DFT results

With r2SCAN, we obtain for KAu$_5$ (space group No. 191) a resistivity at 300 K (a) of 16 μΩ cm and a resistivity at 300 K (c) of 6.8 μΩ cm.